DFT results

Within VASP (PBE, half hole), the H3CO–Si(O)(O)–Si(O)(O)–PH2 surface dimer at ε = +1.5% is found to have an O 1s core-level shift of 0.79 eV and a Si 2p CLS (left atom) of 3.04 eV. ZnTaF7 in Imma, #74 was studied in DFT (r2SCAN), where its D_calc equals 4.27 g/cc, its formation energy ΔE_cp relative to the most competing phases equals 33 meV per atom and its energy of cohesion equals 4.90 eV per atom. SrAgGe in Pnma, #62 was studied in DFT (PBE), where its D_calc equals 6.03 g/cc, its formation energy ΔE_cp relative to the most competing phases equals 8 meV per atom, its energy of cohesion equals 3.05 eV per atom and its DOS(E_F) equals 0.62 per eV per atom. Within DFT (r2SCAN), NdIrGe3 in I4mm, #107 (remark: 4f moments left out) is found to have a net magnetization of 0.00 μB per atom. Th2H(NH2)N2 in Cm, #8 was studied in r2SCAN+rVV10, where its theoretical smallest valence-to-conduction band separation at the same k-point equals 2.53 eV. Pb2MgWO6 in Fm-3m was studied in r2SCAN+rVV10, where its highest hole effective mass in any crystal direction equals 0.52 m_e, its VB1–VB2 splitting at the VBM equals 0.26 eV, its minimum energy separation to the next conduction band for states near the CBM equals 0.00 eV and its minimum splitting between the top two valence bands near the VBM equals 0.16 eV. Al2As2O7 in Cm (no spin) was studied in DFT (r2SCAN), where its D_calc equals 4.37 g/cc and its energy of cohesion equals 5.01 eV per atom. Within VASP (LDA), annealed Ge (top layer: 30 nm, Ga 4×10²⁰/cm³, substrate: P 1×10¹⁷/cm³, anneal: 850 °C, 0.004 s) is found to have a N_active at the surface of 38.1 10¹⁹ cm⁻³. Within DFT (PBE), a BaAuSn3(112) slab in I4mm, #107 is found to have a surface energy per unit area of 0.41 J/m^2. Within RPBE, an orthorhombic Ag3Sn(001) slab is found to have a S adsorption energy (RPBE) of -0.08 eV. Within hybrid DFT (HSE06), Cu4AuSc5O10 in C2/m, #12 is found to have a mean atomic volume of 13.0 Å3/atom. Within hybrid DFT (HSE06), Ba5Cd4Zn6O15 in C2/m is found to have a theoretical bandgap of 2.42 eV. Within our DFT code (r2SCAN, Freysoldt), C in Al45In3N48 at +2% strain is found to have a depth of the (+/−) level of 1.21 eV and a correlation energy U of the defect center of 1.63 eV. cadmium(II) iodate in C2/c, #15 was studied in DFT (r2SCAN), where its theoretical bandgap equals 3.38 eV. Within DFT (PBEsol), Si(111) with mixed Br/CN/I termination (1/3 ML each) under −2% strain (remark: counted from the hydrogen-terminated face) is found to have a surface stress change Δτ of -0.717 N/m. Within r2SCAN+rVV10, NaPbI3 in P3m1 is found to have a mean atomic volume of 39.5 Å3/atom.